reaction RuH2(PF3)4(g) + O3(g) → Ru(s) + 4 PF3(g) + O2(g) + H2O(g) / RPBE//rev-vdW-DF2 (remark: this method missed its lab check, putting depositions too far uphill) / reaction energy from total electronic energies: -2.18 eV / reaction free energy at 200 °C with each gas at 1 bar: -5.26 eV / reaction free energy at 300 °C with each gas at 1 bar: -5.88 eV / reaction free energy at 400 °C with each gas at 1 bar: -6.49 eV